Compound & Symmetry & Theory & Remark & Net magnetic moment [μB per atom] \\
\hline
RuOCl2 & Cmmm & DFT-PBE & - & 0.00 \\
ReNaOCl$_{4}$ & P1 & r²SCAN+rVV10 & - & 0.00 \\
YAu3 & Pm-3m & DFT-PBE & - & 0.00 \\
Ga$_{4}$ZnPtHf & P4/mmm & DFT (r2SCAN) & - & 0.00 \\
ReCl$_{4}$ & P-1 & r²SCAN+rVV10 & - & 0.00 \\
NiPbO$_{3}$ & Pnma & PBE+U & - & 0.00 \\
LaMg3Sb3 & R3m & r²SCAN+rVV10 & - & 0.00 \\
Li11Sn4 & Pm-3m & DFT (r2SCAN) & - & 0.00 \\
Tl2WF6 & I4/mmm & r²SCAN+rVV10 & the magnetic order is undecided & 0.22 \\
CrMn$_{2}$Mg$_{2}$LiO$_{8}$ & Cm & r²SCAN+U & the magnetic order is undecided & 0.64 \\
PdRb$_{2}$Sb$_{2}$ & Cmcm & r²SCAN+rVV10 & - & 0.00 \\
Co$_{2}$Fe$_{3}$Y & Cccm & DFT (r2SCAN) & - & 1.76 \\